First-principles data

We ran r²SCAN-D4//rev-vdW-DF2 on solid Sr(thd)2(thf)4 (molecular crystal, space group C2/c, 2 formula units per primitive cell) (remark: the same calculation in rev-vdW-DF2 missed its lab check on differences between like compounds) and found that its electronic sublimation energy (no vibrational corrections) is 175.3 kJ/mol, its sublimation enthalpy at 298 K from the static energy with a −2RT correction is 170.4 kJ/mol and its D4 London dispersion contribution to the sublimation energy (no vibrations) is 127.4 kJ/mol. When the sublimation Al2(C5H10N)2H4(s) → Al2(C5H10N)2H4(g) (C5H10N has SMILES C1CC[N-]CC1) (molecular crystal, space group P21/c, 2 formula units per primitive cell) is calculated with r²SCAN-D4//rev-vdW-DF2 (remark: the same calculation in rev-vdW-DF2 missed its lab check on differences between like compounds), the electronic sublimation energy (no vibrational corrections) is 95.6 kJ/mol, the solid-to-gas enthalpy change at 298 K is 91.0 kJ/mol and the D4 London dispersion contribution to the sublimation energy (no vibrations) is 59.5 kJ/mol. We ran rev-vdW-DF2 on the sublimation Ga3(CH4N)3H6(s) → Ga3(CH4N)3H6(g) (CH4N has SMILES C[NH-]) (molecular crystal, space group Pna21, 4 formula units per primitive cell) (remark: this method missed its lab check on differences between like compounds; this functional's sublimation energies depend on the pseudopotentials) and found that its electronic sublimation energy (no vibrational corrections) is 99.2 kJ/mol, its sublimation enthalpy at 298 K from the static energy with a −2RT correction is 94.2 kJ/mol, its E(unrelaxed isolated molecule) − E(crystal per molecule) is 102.7 kJ/mol and its energy change on relaxing an isolated molecule from its crystal geometry is -3.5 kJ/mol. When the sublimation 1/4 Cu4(hmds)4(s) → CuC6H18NSi2(g) (molecular crystal, space group P2/c, 2 formula units per primitive cell) is calculated with r²SCAN-D4//rev-vdW-DF2 (remark: the same calculation in rev-vdW-DF2 missed its lab check on differences between like compounds), the electronic sublimation energy (no vibrational corrections) is 294.8 kJ/mol and the sublimation enthalpy at 298 K from the static energy with a −2RT correction is 289.9 kJ/mol. When solid Y(C5H5)3 (molecules joined by long bonds, space group P21/c, 8 formula units per primitive cell, hypothetical packing copied from the Ho analogue) is calculated with rev-vdW-DF2 (remark: this method missed its lab check on differences between like compounds; this functional's sublimation energies depend on the pseudopotentials), the electronic sublimation energy (no vibrational corrections) is 131.1 kJ/mol, the sublimation enthalpy at 298 K from the static energy with a −2RT correction is 126.1 kJ/mol, the E(unrelaxed isolated molecule) − E(crystal per molecule) is 156.1 kJ/mol and the energy change on relaxing an isolated molecule from its crystal geometry is -25.0 kJ/mol. When solid Sn(C5H11)2Cl2 (C5H11 has SMILES [CH2-]CCCC) (molecular crystal, space group P212121, 4 formula units per primitive cell, an ordered model of a disordered crystal) is calculated with PBE0-D4//rev-vdW-DF2 (remark: the same calculation in rev-vdW-DF2 missed its lab check on differences between like compounds), the electronic sublimation energy (no vibrational corrections) is 110.3 kJ/mol, the sublimation enthalpy at 298 K from the static energy with a −2RT correction is 105.3 kJ/mol and the D4 London dispersion contribution to the sublimation energy (no vibrations) is 104.6 kJ/mol. When solid Al(C8H20N3)Cl2 (C8H20N3 has SMILES CN(C)CC[N-]CCN(C)C) (molecular crystal, space group P21/c, 4 formula units per primitive cell, hypothetical packing copied from the Ga analogue, an ordered model of a disordered crystal) is calculated with r²SCAN+rVV10//rev-vdW-DF2 (remark: the same calculation in rev-vdW-DF2 missed its lab check on differences between like compounds), the electronic sublimation energy (no vibrational corrections) is 107.2 kJ/mol and the sublimation enthalpy at 298 K from the static energy with a −2RT correction is 102.3 kJ/mol. We ran r²SCAN+rVV10//rev-vdW-DF2 on the sublimation Pr(C2H12B2N)3(s) → Pr(C2H12B2N)3(g) (C2H12B2N has SMILES [BH3-][N+]([BH3-])(C)C) (chain structure, space group P21/c, 4 formula units per primitive cell) (remark: the same calculation in rev-vdW-DF2 missed its lab check on differences between like compounds) and found that its electronic sublimation energy (no vibrational corrections) is 220.7 kJ/mol and its sublimation enthalpy at 298 K from the static energy with a −2RT correction is 215.7 kJ/mol. When solid Ti(C13H21)Cl3 (C13H21 has SMILES CCCC[c-]1c(C)c(C)c(C)c1C) (molecular crystal, space group Pbca, 8 formula units per primitive cell) is calculated with rev-vdW-DF2 (remark: this method missed its lab check on differences between like compounds; this functional's sublimation energies depend on the pseudopotentials), the electronic sublimation energy (no vibrational corrections) is 130.2 kJ/mol, the sublimation enthalpy at 298 K from the static energy with a −2RT correction is 125.3 kJ/mol, the E(unrelaxed isolated molecule) − E(crystal per molecule) is 133.6 kJ/mol and the energy change on relaxing an isolated molecule from its crystal geometry is -3.4 kJ/mol. When solid Ni(C4H10O2PS2)2 (C4H10O2PS2 has SMILES CCOP(=S)([S-])OCC) (molecular crystal, space group P21/c, 2 formula units per primitive cell) is calculated with rev-vdW-DF2 (remark: this method missed its lab check on differences between like compounds; this functional's sublimation energies depend on the pseudopotentials), the electronic sublimation energy (no vibrational corrections) is 161.1 kJ/mol, the solid-to-gas enthalpy change at 298 K is 157.7 kJ/mol, the E(unrelaxed isolated molecule) − E(crystal per molecule) is 163.9 kJ/mol and the energy change on relaxing an isolated molecule from its crystal geometry is -2.8 kJ/mol. When solid Er(C11H20NO2)3 (C11H20NO2 has SMILES COCCN=C(C)C=C([O-])C(C)(C)C) (molecular crystal, space group P-1, 2 formula units per primitive cell) is calculated with PBE0-D4//rev-vdW-DF2 (remark: the same calculation in rev-vdW-DF2 missed its lab check on differences between like compounds), the electronic sublimation energy (no vibrational corrections) is 146.7 kJ/mol, the sublimation enthalpy at 298 K from the static energy with a −2RT correction is 141.7 kJ/mol and the D4 London dispersion contribution to the sublimation energy (no vibrations) is 186.8 kJ/mol. When the sublimation 1/2 Ga2(C7H10F6NO2)2(Me)4(s) → GaC9F6H16NO2(g) (C7H10F6NO2 has SMILES COCCNCC([O-])(C(F)(F)F)C(F)(F)F) (molecular crystal, space group P21/c, 2 formula units per primitive cell, hypothetical packing copied from the In analogue) is calculated with r²SCAN-D4//rev-vdW-DF2 (remark: the same calculation in rev-vdW-DF2 missed its lab check on differences between like compounds; the molecule's bonds changed as the crystal relaxed, so its structure may be wrong; the molecule's bonding changes as it leaves the crystal), the electronic sublimation energy (no vibrational corrections) is 106.8 kJ/mol and the sublimation enthalpy at 298 K from the static energy with a −2RT correction is 101.9 kJ/mol.